DFT results

Compound & Space group & System & lab value & Theory & Calculated energy band gap [eV] \\
\hline
orthorhombic ordered TaAs$_{0.5}$P$_{0.5}$ & Imm2, orthorhombic & (010)-oriented surface, 8.4 Å film & - & r2SCAN meta-GGA & 0.00 \\
tetragonal Fe$_{4}$Mn$_{2}$CoPt & P4/mmm, tetragonal & - & - & DFT (PBE) & 0.00 \\
ferroelectric lithium metaniobate & R3c, rhombohedral & (11$\bar{2}$0)-oriented surface, 10.3 Å film & bulk LiNbO3 (R3c): optical gap = 3.78 eV & HSE06@PBE & 5.05 \\
ScAgS2 & R3m & (11-20) surface, 7.4 Å film & - & HSE06 hybrid DFT & 2.78 \\
rhombohedral CoOs$_{5}$ & R32, rhombohedral & - & - & DFT (PBEsol) & 0.00 \\
rhombohedral Au$_{6}$CdZrSe$_{6}$ & R3, rhombohedral & - & - & PBE0@PBE & 1.82 \\
tetragonal LiBeP & P4/nmm, tetragonal & (100)-oriented surface, 7.2 Å film & - & PBE+D3(BJ) & 1.57 \\
tetragonal Li$_{2}$ClF & P4/mmm, tetragonal & - & - & HSE06 hybrid DFT & 7.98 \\